Simulation summary

formula  space group  case  functional  ionisation energy [eV]
MgTe  P6$_3$mc  (10$\bar{1}$0) slab, 12.0 Å thick layer  vdW-DF-cx  5.5